First-principles data

A 2D form of TiPtSe2STe was studied in DFT (LDA) (remark: doubtful: it includes the strain energy of another functional's geometry), where its E_mix (reference: TiPtSe3Te and TiPtS3Te sheets of the same type) equals -3.041 meV/atom.